diamond-cubic Ge [Fd-3m], Li on Ge's site, charge -3, Li relaxed off the site, like an interstitial beside a vacancy by GGA-PBEsol (remark: rough, as its electronic state depends on the k-points) => lithium–germanium separation (3 closest Ge atoms neighbouring Li or its initial position) 2.54 Å, length of the 4th to 6th shortest Li···Ge contacts among Ge atoms neighboring Li or its site before relaxation 2.61 Å, length of the 7th to 8th shortest Li···Ge contacts among Ge atoms neighboring Li or its site before relaxation 2.98 Å, lithium–germanium separation for the 9th closest Ge in the combined coordination environment of Li and its unrelaxed site 4.00 Å, length of the 10th to 12th shortest Li···Ge contacts among Ge atoms neighboring Li or its site before relaxation 5.79 Å